When CaTiO3 (Pnma) is measured, the formation enthalpy is -1660.6 kJ/mol (298 K). r2SCAN+rVV10 gives orthorhombic CaTiO3 [Pnma] a formation energy from the elements of -3.53 eV atom⁻¹. the study of a defect (r2SCAN, against HSE06's band edges) gives the iron interstitial (Fe_i) in Ga1 In3 O6 [Ia-3] a defect formation enthalpy at mid-gap EF under the growth conditions most favourable to the defect of -0.30 eV and a midgap interstitial formation energy E_form relative to the elemental phase of -0.30 eV. r2SCAN+rVV10 gives MgCN2 (magnesium cyanamide) [I-42d] a bulk modulus B of 60 GPa. r2SCAN+rVV10 predicts that Ge3 Si1 [P-4m2] has a bulk modulus B of 80 GPa. r2SCAN predicts that Ca1 Co2 Si3 [Cmcm] has a formation energy from the elements of -0.51 eV atom⁻¹. r2SCAN+rVV10 predicts that a (100)-oriented Bi1 Dy1 Se3 surface [Pnma] (remark: 4f levels left out) has a valence band maximum below the vacuum level of 5.37 eV. r2SCAN+rVV10 predicts that a (111)-oriented Ge1 Sn1 Tb1 surface [Cmcm] has an E_surf of 1.05 J/m^2. the study of doping limits (r2SCAN, against HSE06's band edges) predicts that stannite-type CuZn2InS4 has an n-type doping limit below the conduction band minimum of 0.434 eV and a p-type Fermi level limit above Ev of 0.43 eV. r2SCAN+rVV10, against HSE06's band edges gives O vacancy in Ca4Bi2O [I4/mmm] a position of the defect's donor level below E_CBM of 0.64 eV and a depth ΔE of the deepest defect level from the closer of Ec and Ev of 0.64 eV. r2SCAN predicts that Y2S3 [Fddd] has a net spin moment of 0.00 μB per atom. r2SCAN+U+rVV10 predicts that a (010)-oriented Ca2 Mo1 O6 Ta1 surface [P21/m] has an E_surf of 1.58 J/m^2. r2SCAN predicts that a (111)-oriented Ru2 Y1 Zr1 surface [P4/mmm] has a work function Φ of 3.48 eV. HSE06 predicts that Hf1 Mo1 O4 [C2/m] has a calculated bandgap of 1.35 eV. r2SCAN gives H1 Ni2 O6 Te1 [P1] a bulk modulus B of 114 GPa. r2SCAN gives Na3Ti8O16 [Pm] a calculated bandgap of 0.00 eV. r2SCAN predicts that a (10-10)-oriented As1 Ta3 Te3 surface [P63/m] has an E_surf of 0.69 J/m^2. r2SCAN predicts that cubic Laves phase CaPd2 has a formation energy from the elements of -0.72 eV atom⁻¹. r2SCAN gives interstitial P in rock-salt InP [Fm-3m] (remark: sensitive to the k-mesh) a P binding energy (one added atom) of -0.27 eV. r2SCAN+rVV10 predicts that a neutral mercury vacancy (V_Hg) in Ag3 Hg2 In3 Te8 [P-4] has a change in total cell magnetization due to one vacancy of 0.00 Bohr magnetons. the study of doping limits (r2SCAN, against HSE06's band edges) predicts that Ba2 O5 W1 [Pnma] has an n-type doping limit below the conduction band minimum of -0.17 eV and a p-type Fermi level limit above Ev of 1.51 eV. r2SCAN gives Mg2SnSiP4 [I-4] a V/N of 22.8 Å³ per atom. HSE06 with spin-orbit coupling where it matters, averaged at 300 K, over all directions predicts that Ag1 Cu1 Ge1 Hg1 S4 [I-4] (carriers: holes) has an average effective mass of holes with the HSE06 hybrid functional of 0.94 m_0. r2SCAN gives Hf1 Mo2 Nb6 [C2/m] a net spin moment of 0.00 μB per atom. r2SCAN predicts that thortveitite-type lutetium pyrosilicate has a formation energy from the elements of -3.47 eV atom⁻¹. r2SCAN+DMFT at 600 K, paramagnetic predicts that Mn1 Mo2 Te4 [C2/m] (double counting: following, kelvin: 600) has a DMFT-calculated electronic gap of the paramagnet of 0.0 eV, a largest persistent on-site moment along one axis in the paramagnetic DMFT solution of 4.60 Bohr magnetons and a highest DMFT-calculated instantaneous local moment along the quantization axis of 4.68 Bohr magnetons. QSGW with the vertex predicts that rock salt magnesium sulphide [Fm-3m] has a quasiparticle band gap from QSGW including vertex corrections of 4.88 eV and a smallest direct gap in vertex-corrected quasiparticle self-consistent GW of 5.74 eV. r2SCAN+rVV10 gives Pr3CBr5 [P-1] a G-modulus of 13 GPa and a Young's modulus of 33 GPa. r2SCAN+rVV10 predicts that Bi3Te4 [R-3m] has a net spin moment of 0.00 μB per atom. r2SCAN predicts that Mg23 Sr6 [Fm-3m] has a net spin moment of 0.00 μB per atom. r2SCAN predicts that a (111)-oriented B3 Pd16 surface [C2/c] has an E_surf of 1.62 J/m^2. r2SCAN predicts that a (111)-oriented antiperovskite MgNi3C surface has an E_surf of 1.82 J/m^2. r2SCAN gives CdZn2S3 [Cc] a formation energy from the elements of -0.91 eV atom⁻¹.